DFT results

| formula | case | theory | remark | ⁵¹V quadrupolar coupling constant [MHz] | electric field gradient asymmetry parameter |
|---|---|---|---|---|---|
| 4H-carborundum | defect pair of a vanadium-for-Si substitution and a Cl-for-C substitution, 4H polytype, charge 0, spin 1, on the quasi-cubic site of C and the quasi-cubic site of Si, about Cs symmetry, nucleus: V with 4 C at 1.98 to 2.46 Å and 1 Cl at 2.35 Å, part of the defect and with the most spin | HSE | not checked against measurements | -3.95 | 0.05 |